crystal & symmetry & case & theory & result \\
\hline
orthorhombic C1 Ge3 Pb2 Zr2 & Pmm2, no. 25 & - & r²SCAN & density ρ 6.516 g/cm^3; average nearest-neighbor distance 2.539 Å; lattice parameter along the a axis 3.390 Å; cell length b 4.591 Å; c-axis lattice parameter 13.54 Å; avg. NN distance at the Zr site (4 neighbors) 2.565 Å \\
Ti2SnC & R3m & on the lattice of Ti2GaC & PET-OMat-S (machine-learned potential) & min. optical phonon freq. at Γ (imag. as negative) 121.2 cm-1 \\